Calculated properties

When the band of the Si-O stretch of OH bonded to Si (mixed with the bend of OH bonded to Si; motion of the slab's own bonds; the lower in wavenumber of 2 such; one mode per cell) at the reacting site after the step O-H* + MoOCl4 → O-MoOCl3* + HCl on alpha-cristobalite SiO₂ (101) surface carrying 4.9 × 10¹⁴ single silanols/cm² (cell area 1.6 nm²) is calculated with GGA-PBEsol (remark: not checked against measurements; the product may have lower forms; less sure, as it couples to atoms that were held), the IR intensity per cell from the dynamic dipole normal to the surface is 19 km/mol.
When the band of the bend of SiH bonded to three Si (mixed with the rock of BH2 bonded to Ge and Si; the lower in wavenumber of 2 such; one mode per cell) at the reacting site after the step BH3(g) + H* → BH2* + H2(g) (at a surface Ge atom next to Si) on H-terminated Si(001)-(2×1) (cell area 2.4 nm²) is calculated with r2SCAN+rVV10 (remark: not checked against measurements; this method's intensities are noisy on Si and Ge, and weak ones by twofold or more; the product may have lower forms), the IR intensity per cell from the dynamic dipole normal to the surface is 0.1 km/mol.